{"compound": "trigonal SrCd2As2(0001) slab", "space_group": "#164", "system": "22.0 Å thick film", "method": "revTPSS", "E_vac − E_VBM [eV]": 4.0}
{"compound": "Heusler MnCo2Si", "space_group": "Fm-3m", "system": "(110) surface, 5.9 Å film", "method": "PET-OMat-S (machine-learned potential)", "specific surface energy [J/m^2]": 2.2}
{"compound": "orthorhombic InGaAlSb3(100) slab", "space_group": "#44", "system": "8.9 Å thick film", "method": "PET-MAD-S 1.6+D3(BJ) (machine-learned potential)", "specific surface energy [J/m^2]": 0.7}
{"compound": "trigonal CaAl2PbSi(11-20) slab", "space_group": "#156", "system": "8.7 Å thick film", "method": "GGA-PBEsol", "electron affinity [eV]": 3.5}
{"compound": "A15 Nb3Ge", "method": "r²SCAN+rVV10", "remark": "doubtful", "electronic DOS in a window of about ±0.4 eV centered on the Fermi energy [states/eV per atom]": 0.964}
{"compound": "monoclinic In2Ga4Se3S3", "space_group": "#8", "system": "two-dimensional structure, 1-layer slab", "method": "HSE06@PBE", "calculated band gap Eg [eV]": 2.7}
{"compound": "ordered Sn0.5Ge0.5O2", "system": "(001) surface slab, t_film ≈ 8 Å, surface ∥ parent {101}_tet", "method": "GGA-PBE", "E_vac − E_VBM [eV]": 7.3}
{"compound": "ZnWO4", "space_group": "C2/c", "system": "sheet, 2 layers", "method": "r²SCAN0", "calculated band gap Eg [eV]": 5.7}
{"compound": "Ga6TeSe5", "system": "two-dimensional structure", "method": "HSEsol", "remark": "doubtful", "E_vac − E_VBM [eV]": 6.1}
{"compound": "MnAl2O4 spinel", "space_group": "Fd-3m", "system": "Bi substituting for Mn, 1 in 8", "method": "GGA-PBE", "substitutional energy [eV]": 4.9}
{"compound": "tetragonal FeSe", "space_group": "#129", "system": "(001) biaxial strain, ε∥ = -1.5%", "method": "LDA", "remark": "doubtful", "electronic DOS in a window of about ±0.4 eV centered on the Fermi energy [states/eV per atom]": 0.825}
{"compound": "rhombohedral InSe", "space_group": "#160", "method": "PBE+D3(BJ)", "lattice constant a [Å]": 4.025, "unit-cell parameter c [Å]": 24.82, "ρ [g cm⁻³]": 5.543, "mean nearest-neighbour distance [Å]": 2.655, "average spacing between adjacent layers [Å]": 8.274, "measured": "a = 4.015 Å (rhombohedral), density 5.59 g/cm³ (rhombohedral)"}
{"compound": "CrN", "space_group": "I4/mmm", "system": "neutral Cr vacancy, 32-atom cell", "method": "AM05", "net spin magnetic moment per cell [μ_B]": 2.163, "largest local magnetic moment (spin contribution) [μ_B]": 2.116}
{"compound": "cubic RbNaTa4O12", "space_group": "#216", "method": "GGA-PBE", "ΔHf [eV atom⁻¹]": -2.5}
{"compound": "trigonal ordered Mg0.25Zn0.75O", "space_group": "#156", "system": "neutral H_i center, 32-atom supercell, referenced to the pure elements", "method": "GGA-PBEsol", "energy of formation [eV]": 1.2}
{"compound": "triclinic Ga6PSb5", "space_group": "#1", "system": "neutral V_Sb center (site 3 of 5), supercell size: 24 atoms", "method": "r²SCAN", "calculated E_gap (HOMO-LUMO) [eV]": 0.000}
{"compound": "monoclinic ordered Mg0.6Zn0.4O", "space_group": "#12", "method": "GGA-PBEsol", "ΔHf [eV atom⁻¹]": -2.3}
{"compound": "rhombohedral CdHgSSe(11-20) slab", "space_group": "#160", "system": "4.2 Å thick film", "method": "HSEsol", "calculated direct band gap [eV]": 2.455}
{"compound": "trigonal GeSi2", "space_group": "#156", "system": "As_Si center (next to 4 Si), 1 out of 36", "method": "GGA-PBE", "remark": "doubtful: it includes the strain energy of another functional's geometry", "substitutional energy [eV]": 0.5}
{"compound": "orthorhombic ordered W0.5Mo0.5O3", "space_group": "#26", "system": "two-dimensional structure, 2L", "method": "PBE0@PBE", "remark": "doubtful", "electron affinity [eV]": 7.4}
{"compound": "orthorhombic PtNi2Al3", "space_group": "#65", "method": "AM05", "electronic DOS in a window of about ±0.2 eV centered on the Fermi energy [states/eV per atom]": 0.384}
{"compound": "GeSb2SeTe3", "system": "sheet", "method": "revTPSS", "remark": "doubtful", "electron affinity [eV]": 4.7}
{"compound": "hexagonal Mg10CdPb(10-10) slab", "space_group": "#189", "system": "4.8 Å thick film", "method": "LDA", "calculated band gap Eg [eV]": 0.0}
{"compound": "Ru2CoNiSi8", "space_group": "C2/m", "method": "GGA-PBEsol", "volume per atom [Å³ per atom]": 14}